HSE03 gives AgLiCl₂(101̄0) surface (#166) (8.6 Å film) an ionization potential (IP) of 6.7 eV.
PBE+D3(BJ) gives a sheet of Ge3H an ionization potential (IP) of 4.5 eV.